Task: estimate the r2SCANh result for Bi$_8$Ga$_{14}$ZrRuO$_{36}$ in P2.
Answer: magnetic moment 0.0 μ_B/atom

Task: estimate the r2SCAN+rVV10 result for Sn(SeO4)2 in P-3.
Answer: calculated direct gap E$_g$^dir 3.01 eV

Q: What does r²SCAN give for potassium metazirconate (K$_2$ZrO$_3$) in Pnma?
A: The shear modulus μ is 25 GPa and the tensile modulus is 64 GPa.

Q: What does r²SCAN give for Ti$_3$Cu$_2$Hg$_2$Zn$_2$ in I4/mmm?
A: The enthalpy of formation is -0.1 eV atom⁻¹.

Task: estimate the r²SCAN result for a (11$\bar{1}$)-oriented ordered Hf$_{0.5}$Zr$_{0.5}$O$_2$ surface in P$\bar{1}$.
Answer: surface formation energy 1.4 J/m^2

Q: What does r²SCAN give for a (100)-oriented Rb$_2$MgHfO$_2$F$_4$ surface in P4/mmm (remark: may be polar)?
A: The surface formation energy is 0.8 J/m^2.

Q: What does r2SCAN+U+rVV10 give for the (001) surface of WSiO5 in P4/n?
A: The semilocal ionization energy is 9.08 eV and the electron affinity (semilocal DFT) is 5.21 eV.

Q: What does r2SCAN+rVV10 give for the (10-1) surface of La3GeTe2 in C2/m?
A: The electron work function is 3.0 eV.

Task: estimate the HSE06 result for beryllium silicon nitride (BeSiN$_2$) in P2$_1$2$_1$2$_1$.
Answer: enthalpy of formation -1.3 eV atom⁻¹

Task: estimate the r2SCANh result for Ga$_{19}$Sn$_5$SbO$_{40}$ in Cm.
Answer: enthalpy of formation -2.0 eV atom⁻¹

Task: estimate the r²SCAN result for Zn24Se6S17 in Pm.
Answer: bulk modulus B$_0$ 70 GPa

Task: estimate the r²SCAN result for Ca3Al7Si5 in P31m.
Answer: enthalpy of formation -0.3 eV atom⁻¹

Q: What does PBEsol give for La$_9$C$_{56}$ in C2/m?
A: The bulk modulus B$_0$ is 116 GPa.

Task: estimate the r2SCAN+D4 result for LaTe3 in P21/m.
Answer: magnetic moment 0.0 μ_B/atom

Task: estimate the r2SCAN+rVV10 result for Li$_7$Ni$_8$CuBi$_8$ in Fm$\bar{3}$m.
Answer: enthalpy of formation -0.2 eV atom⁻¹

Q: What does r2SCAN+rVV10 give for germanium(II) selenide (GeSe) in Cmcm?
A: The shear modulus μ is 18 GPa and the tensile modulus is 46 GPa.

Q: What does r²SCAN give for Nb$_{16}$N$_{17}$ in Pmm2?
A: The theoretical density is 8.06 g/cm³, the energy relative to competing phases is 23 meV atom⁻¹, the energy of cohesion is 6.88 eV atom⁻¹ and the D(E$_F$) is 0.16 per eV per atom.

Task: estimate the r²SCAN result for a (131)-oriented Ni$_2$RhGe$_3$ surface in Cmmm (no spin).
Answer: surface formation energy 1.3 J/m^2

Task: estimate the r²SCAN result for Pd$_{15}$Se$_2$ in Pmmm.
Answer: volume per atom 16 Å³ per atom

Task: estimate the r2SCAN+rVV10 result for K$_5$GdO$_4$ in Pmmn.
Answer: bulk modulus B$_0$ 38 GPa

Q: What does r²SCAN give for a (001)-oriented SrPb$_4$Bi$_5$Cu$_5$O$_{10}$Se$_5$ surface in P4/n?
A: The surface formation energy is 0.1 J/m^2.

Q: What does r2SCAN+rVV10 give for ordered GaSb$_{0.25}$As$_{0.75}$ in P$\bar{4}$3m?
A: The bulk modulus B$_0$ is 69 GPa.

Task: estimate the r²SCAN result for LuBi$_3$O$_6$ in R$\bar{3}$.
Answer: electronic part of the relative permittivity at the r²SCAN level 5.21

Q: What does r²SCAN give for Co2SiP in P21/c?
A: The theoretical density is 6.49 g/cm³, the energy relative to competing phases is 18 meV atom⁻¹, the energy of cohesion is 4.87 eV atom⁻¹ and the D(E$_F$) is 0.14 per eV per atom.